orthorhombic Mn$_8$Al [Fmmm, no. 69] | r2SCAN | computed band gap: 0.00 eV